low quartz (O2Si), carbon-fluorine pair (C_O–F_O), total magnetization (μB): 0 for q = +3, 1 for q = +2 | DD-r2SCAN (remark: one charge is never the lowest (negative U); the pair isn't bound at some charges; an unsure charge correction) | mass-weighted displacement ΔQ between charge states +3 and +2 1.96 amu^½ Å | ΔR_max between charge states +3 and +2 0.16 Å
TiN (titanium nitride) [Fm-3m], ordered substitutional alloy with W occupying 1/8 of the Ti sites, neutral Ti7WN8 cell of symmetry Fm-3m, in tension along [100], other stresses relaxed | r²SCAN | length of the most stretched Ti–N bond at 0% tensile strain 2.097 Å | length of the most stretched Ti–N bond at 1% tensile strain 2.122 Å | length of the most stretched Ti–N bond at 2.5% tensile strain 2.159 Å | length of the most stretched Ti–N bond at 5% tensile strain 2.220 Å | length of the most stretched Ti–N bond at 7.5% tensile strain 2.283 Å | length of the most stretched Ti–N bond at 10% tensile strain 2.350 Å
wurtzite AlN, titanium-hydrogen pair (Ti_Al–H_i), charge -2, spin 1, about Cs symmetry, nucleus: Ti with 1 H at 1.76 Å and 4 N at 2.11 to 2.19 Å, part of the defect and with the most spin | r2SCAN on HSE06 geometries (remark: transition-metal guests' couplings missed their lab check; much of the isotropic part may be the PAW potential's error; the orbital term is left out, and may be large; in a test radical the isotropic part was over 25% off the all-electron value) | isotropic HFCC of titanium-47 12.9 MHz
cubic VC (vanadium carbide) [Fm-3m], stretched along [111], otherwise unconstrained | RPBE (remark: past the first instability in r2SCAN) | σ_true at 10% tensile strain 40.7 GPa | σ_true at 12.5% tensile strain 48.7 GPa | σ_true at 15% tensile strain 55.5 GPa | σ_true at 17.5% tensile strain 60.8 GPa | σ_true at 20% tensile strain 64.4 GPa | σ_true at 22.5% tensile strain 67.2 GPa
gaseous Sc(acac)3, from the crystal with space group Pbca, 8 formula units per primitive cell, hypothetical packing copied from the V analogue | rev-vdW-DF2 | minimum harmonic wave number 13 cm-1
hydroxylated monoclinic HfO2(-111), with 2.3 terminal OH and 2.3 bridging OH per nm², N atom (in C12H29N3Ta; bonded to 2 C and Ta, and to Hf of the surface) of the adsorbed product of the step O-H* + Ta(NtBu)(NEt2)3 → O-Ta(NtBu)(NEt2)2* + HNEt2, coverage 0.76 per nm² | r2SCAN ΔSCF on r2SCAN+rVV10 geometries (remark: its lab check passed, but had no case like this; the product may have lower forms) | EB(N 1s) (adsorbate-free surface E_vac = 0, calibrated to one experimental line) 402.95 eV
centrosymmetric orthorhombic (Pbcn) HfO2 with Gd dopants on 6.25% of the metal sites and dopant-compensating vacancies on 1.56% of the O sites, polar-phase (001) in-plane lattice, ε∥ = -3%, this phase in its lowest-energy epitaxial orientation, single quasirandom Hf30Gd2O63 supercell | GGA-PBEsol (remark: not checked against measurements) | shortest lattice parameter of the pseudocubic cell 4.885 Å | second-longest pseudocubic lattice parameter 5.090 Å | longest edge of the pseudocubic cell 5.765 Å
1T-HfS2, gold on the hafnium site (Au_Hf) | r2SCAN+rVV10 with HSE06 band edges (remark: spin-orbit coupling matters here, and is left out; a charge may not be stable; less sure for a partly filled d or f shell; a lower state may be missing) | (−1/−3) defect level above the top of the valence band 1.49 eV | (−1/−3) defect level below the bottom of the conduction band 0.36 eV
adsorbate-free Si(001)-(2x1), band of the symmetric Si-Cl stretch of Cl bonded to Si (one mode per cell) at the reacting site after the step SiCl2(g) → SiCl2* (at neighbouring atoms of two dimers in one row (bare Ge and bare Ge)), 2.4 nm² supercell | GGA-PBEsol (remark: not checked against measurements; the product may have lower forms; rough, from few k-points) | in-plane IR intensity per cell (x + y) 260 km/mol
gas-phase reaction Sc(OEt)3 + H2O → Sc(OH)(OEt)2 + EtOH | ωB97M-V//PBE0-D3(BJ) (remark: not checked against measurements) | Gibbs free energy change of the reaction at 298 K and 1 bar 1 kJ/mol | Gibbs free energy change of the reaction at 500 K and 1 bar -4 kJ/mol | Gibbs free energy change of the reaction at 700 K and 1 bar -11 kJ/mol
amorphous phase of In-Ga-Zn-O with 5:1:3 cation stoichiometry, In atom (neighbours O at 2.04, 2.09, 2.10, 2.15 and 2.15 Å; nearest metal In at 3.08 Å; 2.69 Å from the defect) at an O vacancy with one H 2.3 Å away (charge 0; as H on metal; the missing O was bonded to 3 In and 1 Zn; the metals nearest to the vacant site are In at 1.9 Å, In at 2.0 Å, In at 2.7 Å, Zn at 2.7 Å and In at 3.4 Å) | r²SCAN (remark: a learned potential made the glass; the structure isn't a minimum in HSE06; this form is never the stable one in HSE06) | s-like net spin within the atom's PAW radius -0.001 electrons | p-orbital spin population in the atom's PAW sphere -0.001 electrons | local d spin magnetization in the PAW sphere 0.001 electrons
ferroelectric o-phase (Pca21) Hf0.5Zr0.5O2 (001) layer between two grounded Mo (110) contacts, 8 cation planes, ordered alloy, bcc Mo strained to fit the film, single-domain abrupt model, P vs cubic fluorite, P↑ (bottom to top), one added O atom between cation planes 1 and 2 from the bottom, one per 79 Å², zero net charge, planes counted from the interface that P points away from | r2SCAN+rVV10 (remark: not checked against measurements; the defect may be spread over several sites) | mean net Bader charge on the cations of cation layer 1 2.50 e | mean net Bader charge on the cations of cation layer 2 2.66 e | mean net Bader charge on the cations of cation layer 3 2.67 e | mean net Bader charge on the cations of cation layer 4 2.67 e | mean net Bader charge on the cations of cation layer 5 2.67 e | mean net Bader charge on the cations of cation layer 6 2.67 e
HfO2 on Ge(001), Ge dangling bond (backed by three Ge) with added F (charge 0; 0.1 Å into the amorphous HfO2 from the interface; nearest its centre are F at 0.9 Å, Ge at 0.9 Å and Ge at 2.6 Å) in a stack | PBEsol on HSE06 geometries (remark: atoms' shifts narrowly missed their lab check; one small model of the interface; includes a wider rearrangement of the stack; atoms move off their sites) | defect-induced chemical shift of the oxygen 1s binding energy (initial state, one atom, higher-valued of 2 environments at 3.2 Å from the defect centre) 0.91 eV | defect-induced O 1s BE shift in the initial-state approximation (one atom, 3.3 Å from the defect center) 0.17 eV | defect-induced Ge 2p BE shift in the initial-state approximation (one atom, 3.6 Å from the defect center) 0.00 eV | defect-induced O 1s BE shift in the initial-state approximation (one atom, 3.6 Å from the defect center) -0.09 eV | defect-induced O 1s BE shift in the initial-state approximation (one atom, 3.7 Å from the defect center) 0.20 eV | defect-induced Hf 4f BE shift in the initial-state approximation (one atom, 3.8 Å from the defect center) 0.34 eV
pristine C54 TiSi2(001), C atom (in C2H6Al; bonded to 3 H and Al) of reacted AlHMe2 (split into C2H6Al (on Si and Ti) and H (on Si and Ti)), at a coverage of 0.64/nm² | PBEsol ΔSCF on r2SCAN+rVV10 geometries (remark: not checked against measurements; the thin slab distorts; the surface is metastable, as it has a lower form; other products may be lower) | core-level C 1s binding-energy shift (relative to C bonded to 3 H and Al in gaseous AlHMe2, after adding the adsorbate-free surface's work function) -1.74 eV
reaction of Ti(OH)2Br2 with H2O to form Ti(OH)3Br and HBr in the gas phase | r2SCAN-D4//ωB97X-D3(BJ) (remark: the same calculation in ωB97M-V missed its lab check on transition metals' reaction enthalpies) | H(products) − H(reactants) at 298 K 21.7 kJ/mol
short-circuited TiN(111)/Hf0.5Zr0.5O2(001)/TiN(111) capacitor with a polar Pca2_1 film and N-terminated electrodes, 8 cation planes thick, ordered alloy, rock-salt TiN strained to the film, abrupt single-domain model, polarization relative to cubic fluorite, 1/2 O removed per outermost cation at the top interface, polarized away from the top interface | RPBE on r2SCAN+rVV10 geometries (remark: not checked against measurements; an electrode reconstructed in the reference capacitor) | top-interface CBO shift from the stoichiometric-interface value -0.24 eV
cubic C [Fd-3m], arsenic-beryllium pair (As_C–Be_C), charge 0, spin 1/2, about C3v symmetry, nucleus: C with 3 C at 1.51 to 1.54 Å and 1 Be at 1.62 Å, 2.49 Å from the atom with the most spin, mean of 3 alike | HSE | ¹³C isotropic hyperfine parameter a_iso 33.8 MHz | ¹³C anisotropic hyperfine parameter b (A∥ = a + 2b) 13.2 MHz | net unpaired spin inside the atomic Voronoi polyhedron 0.103 electrons | spin-up minus spin-down s occupation in the atom's PAW sphere 0.007 electrons | p-orbital spin population in the atom's PAW sphere 0.070 electrons
ligand-exchange pathway from IrH(CO)4 + Zn(C2H5)2 to Ir(C2H5)(CO)4 + ZnH(C2H5) in the gas phase | ωB97X-D3(BJ) | ΔS of reaction at 1 bar and 298 K -11.9 J/(mol K) | ZPE contribution to the enthalpy of reaction -0.7 kJ/mol
amorphous In-Ga-Zn oxide (In:Ga:Zn = 2:1:3), O atom (bonded to 1 In, 1 Ga and 1 Zn; 1.52 Å from the defect) at interstitial H (charge -1; as a hydroxyl; nearest metals Ga at 2.3 Å, Zn at 2.6 Å, Ga at 2.6 Å, In at 2.8 Å and In at 2.8 Å) | r²SCAN (remark: such values missed their lab check; a learned potential made the glass; metals trap two of the electrons, and in HSE06 such forms are almost never as stable as charge +1; includes a lasting rearrangement of the glass) | electric quadrupole coupling constant C_Q of the O-17 nucleus 2.71 MHz | asymmetry parameter of the nuclear quadrupole interaction 0.38
the reaction SiH3N(CH3)2* → N(CH3)2* + SiH3* on Co/Si-terminated CoSi(100) precovered with 1.9 (Cp) per nm², 1.56 nm² cell | harmonic transition-state theory on r2SCAN+rVV10//rev-vdW-DF2 (remark: the same calculation in rev-vdW-DF2 missed its lab check on clean surfaces' barriers; the slab's lower magnetic state isn't used; may be too fast, as any rise to the separated fragments isn't counted) | log10 of the reactive sticking coefficient at 300 °C, neglecting site blocking by the layer 0.0
near-interface nitrogen vacancy in a-Al2O3/a-Si3N4, distance to interface 2 = 5.2 Å, in a-Si3N4, Si coordination number 3 | r²SCAN (remark: one site in one model; shallow levels aren't counted; the defect moves or rebonds away from this site; its rebonding leaves an atom further out short of a bond) | energetically favored charge state with the Fermi level at the top of the valence band of amorphous Si3N4 3 e | stable defect charge for the Fermi level at the bottom of the conduction band of amorphous Si3N4 -2 e
entrance-channel complex of the gas-phase Ta(CH3)3Cl2 + CH3CH2OH → Ta(CH3CH2O)(CH3)2Cl2 + CH4 protolysis, spin singlet | ωB97X-D3(BJ) | tantalum–carbon distance for the bond that the reaction cleaves 2.18 Å | tantalum-carbon bond order from Mayer analysis for the bond that the reaction breaks 1.03 | hydrogen–oxygen distance for the bond that the reaction cleaves 0.97 Å | hydrogen-oxygen bond order from Mayer analysis for the bond that the reaction breaks 0.94 | r(Ta–O) for the bond made in the reaction 2.46 Å | Ta-O MBO (bond formed on reaction) 0.24
a-InGaZnO4 cooled at a rate of 3 × 10¹² K/s, 17 O atoms (those within 4 Å of the defect) at an O vacancy with one H 3.4 Å away (charge -1; as H on metal; the missing O was bonded to 2 Ga and 2 Zn; the metals nearest to the vacant site are Zn at 1.3 Å, Zn at 1.6 Å, Ga at 2.3 Å, In at 2.8 Å and Ga at 3.2 Å) | r²SCAN (remark: not checked against measurements; a learned potential made the glass; it may ionize in a larger cell; metals trap two of the electrons, and in HSE06 such forms are almost never as stable as charge +1; without the cell's charged background, about 0.2 eV higher per unit of positive charge) | average initial-state O 1s BE shift vs. the same atoms in the defect-free cell -0.16 eV
second intermediate in the aqueous cleavage of the Si-O bond of Si-OH at a corner of the cage Si4O6, whose other corners bear H (a cluster model of SiO2) by acid hydrolysis with H3O⁺, 3 further explicit waters, etchant at 1 mol/L, associative path; at this point: adduct | B3LYP-D4/C-PCM | silicon–oxygen separation along the bond to the leaving group 1.887 Å
Ru(0001) B step with a triangular microfacet, Ni at every third edge position and a single Ru adatom at it | r2SCAN+rVV10 (remark: this method missed its lab check on barriers; the program warned about an electronic state; functionals disagree on its spin; the slab's magnetism may be an artefact; the added element's arrangement is assumed) | hop barrier on the terrace at the top of the step 0.592 eV | migration barrier along the step bottom, by hopping 0.617 eV | step-down diffusion barrier via the hopping mechanism, relative to the upper-edge site 0.659 eV | Ehrlich-Schwoebel (ES) barrier, hopping mechanism, as descent saddle minus terrace saddle 0.286 eV | downhill exchange barrier at the step, from the upper edge 0.288 eV | ΔEES for the exchange mechanism, ETS(descent) − ETS(terrace) -0.085 eV
dissociation of cyclo[CH(O)CH2CH2CHCHCH2CH2CH]* into COD* and O* on the Pt(111) surface, cod: 1,5-cyclooctadiene | optB88-vdW//rev-vdW-DF2 (remark: the same calculation in rev-vdW-DF2 missed its lab check) | reaction barrier measured from the adsorbed reactant 0.97 eV
tetragonal SrTiO3 [I4/mcm], Pt on Ti's site, charge +1, spin 1/2, about C1 symmetry, nucleus: O with 1 Pt at 1.93 Å, 1 Ti at 2.07 Å and 3 Sr at 2.64 to 2.78 Å, 1.93 Å from the atom with the most spin | DD-PBE0 on HSE06 geometries (remark: some of the distortion may be the host's own) | isotropic part of the ¹⁷O hyperfine tensor -8.35 MHz | electron–nuclear dipolar coupling constant T for ¹⁷O (A∥ = A_iso + 2T) -22.2 MHz | ¹⁷O quadrupole coupling constant -6.96 MHz | net unpaired spin inside the atomic Voronoi polyhedron 0.138 electrons
zircon-type HfO4Si, tin on the hafnium site (Sn_Hf), total magnetization (μB): 1 for q = +1, 0 for q = 0 | HISS + one-dimensional multiphonon theory with HSE06 coupling (remark: such values missed their lab check badly, and real capture can be far faster) | hole-capture cross section of the 0 charge state at 300 K, direct multiphonon process 1e-16 cm²
the gas-phase protolysis MoH(NH2)Cp2 + NH3 → Mo(NH2)2Cp2 + H2 | ωB97X-D3(BJ) | new Mo–N bond length in the first product 2.07 Å | Mayer's bond order for the new molybdenum-nitrogen bond in the first-listed product 1.00 | Hirshfeld partial charge on the Mo atom of the first product 0.58 e | distance between the two newly bonded H atoms in the second product 0.76 Å | Mayer bond order (MBO) of the H–H bond formed in the second product 1.00
tetragonal ordered Mg0.5Zn0.5Se [P-4m2], boron on the selenium site (B_Se), ordered phase of the alloy | r2SCAN+rVV10 (remark: this charge state isn't settled) | Bader charge on B for defect charge state q = +3 -0.20 e | Bader charge on B for defect charge state q = 0 -0.89 e | Bader charge on B for defect charge state q = -1 -1.25 e | Bader charge on B for defect charge state q = -2 -1.51 e
oxidation of SiH3-H at the Si-H bond by aqueous H2O2 in the presence of HCl, 1 mol dm⁻³ preassociated etchant, 3 further water molecules treated explicitly, oxidation in one elementary step | PBE0-D3(BJ)/SMD//B3LYP-D4 (remark: this method missed its lab check) | reactant-complex free energy at 25 °C, referenced to the free reactants 26.9 kJ/mol | Gibbs energy barrier ΔG‡ from separated reactants, new Si-O and H-O bonds, cleaved Si-H and O-O bonds and H transfer, 25 °C 134.9 kJ/mol | ΔG of the product complex vs. separated reactants (25 °C) -409.7 kJ/mol
aqueous reaction B(NH2)2(NHB(OH)(NH2)) + H3PO4 → B(NH2)3 + P(O)(OH)2(OB(OH)(NH2)), 1 M undissociated species in pure water, implicit solvent only | r2SCAN-D4/SMD//B3LYP-D4 (remark: checked against only a few measurements) | Gibbs free energy of reaction at 25 °C -31.9 kJ/mol